formula  symmetry  case  functional  remark  electron effective mass [m₀]
As2SSe2  R-3m, no. 166  -  v2-sregTM  -  0.13
magnesite (magnesium carbonate)  -  +1.5% biaxial strain parallel to (0001), zero out-of-plane strain  GLLB-SC  -  1.72
Ga2InB2P5  Cm  -  HSE06  -  0.35
BiTa2K3O9  P-3m1, no. 164  -  r²SCAN  -  0.45
SnHg3S4  P-43m  -  rSCAN  -  0.30
delafossite copper tantalum nitride  R-3m, no. 166  with the lattice vectors of NaTaN2  rSCAN  doubtful  0.84
ZnTl2F4  I4/mmm, no. 139  -  GGA-PBEsol  -  0.46
Hg3Ga3Te2SeI3  P31m  -  TASK  -  0.19
In3Al2As5  Imm2  -  MVS  -  0.13
CdLi2SiSeSTe2  Cm, no. 8  -  LDA  doubtful  0.25
Au2K6Se3S  R3, no. 146  -  r²SCAN  -  0.44
strontium hexafluoroplumbate(IV)  R-3, no. 148  -  GGA-PBEsol  -  0.99